Calculated properties

Ni8BC3 [P422, no. 89] by PBEsol (remark: doubtful: the cell and its end members may not have kept one structure) → energy of mixing from Ni2B and Ni2C in the I4/mcm structure 2.119 meV/atom